Simulation summary

| formula | space group | case | functional | remark | γ_surf [J/m²] |
|---|---|---|---|---|---|
| cubic CaInF6 | Fm-3m | (0 0 1) surface, 4.3 Å film | vdW-DF3-opt1 | doubtful: it includes the strain energy of another functional's geometry | 0.37 |